Compound, Space group, Case, Functional, Result
CaMg2Al2N4, Cm, "O substituting for N (site 3 of 4), 8.33% O", r2SCAN, a 11.36 angstrom; lattice parameter b 3.261 angstrom; c 8.023 angstrom; average bond length at the dopant site (4 nearest neighbors) 2.034 angstrom; ΔV_atom/V_atom 0.916 %
AgCu, P4mm, -, r2SCAN, a 2.865 angstrom; c 17.52 angstrom
N3Y2Zr, "I4/mmm, #139", -, r2SCAN, a 3.385 angstrom; c 14.30 angstrom
AsIn7P6, "R3m, #160", -, r2SCAN, a 4.198 angstrom; c 71.95 angstrom